Calculated properties

compound  symmetry  case  method  remark  result
Li$_{2}$CuO$_{2}$  No. 12  Cd$_{\mathrm{Li}}$ defect, 1 out of 12  r²SCAN+rVV10  -  net spin magnetisation per cell 5 μ_B; maximum site-projected spin moment 0.594 μ_B
Li$_{2}$Ta$_{5}$NbO$_{16}$  No. 7  -  PBEsol+DMFT  -  largest screened d-shell local moment in the paramagnetic phase 0.040 μ_B; maximum equal-time d-shell moment 1.361 μ_B
BiTe$_{2}$Br$_{4}$  No. 2  I$_{\mathrm{Te}}$ defect (site 2 of 2), 1 out of 8  r²SCAN+rVV10  -  net spin magnetisation per cell 1 μ_B; maximum site-projected spin moment 0.269 μ_B
Ba$_{2}$Au$_{2}$Al$_{6}$Si$_{3}$  No. 107  Va$_{\mathrm{Si}}^{0}$ defect (site 2 of 3), 26 atoms per supercell  r²SCAN  -  near-Fermi-level density of states (DOS, window half-width ≈ 0.4 eV) 0.258 states/eV per atom
Zr5SnGe2  Fmmm  Ga substituting for Sn, 1 in 4  HSE06  -  substitution energy E$_{sub}$ 0.46 eV
CaMg$_{2}$Au$_{2}$  No. 139  Cd$_{\mathrm{Mg}}$ defect, 1 out of 10  r²SCAN+SOC  doubtful: it includes the strain energy of another functional's geometry  substitution energy E$_{sub}$ 0.30 eV
Ge-III  -  Se$_{\mathrm{Ge}}$ defect (site 1 of 2), 1 out of 48  HSE06  doubtful: it includes the strain energy of another functional's geometry  substitution energy E$_{sub}$ 1.12 eV
β-PbO$_{2}$(001) surface  No. 136  film 6.8 angstroms in thickness  optPBE-vdW  -  E$_{vac}$ − E$_{CBM}$ 6.86 eV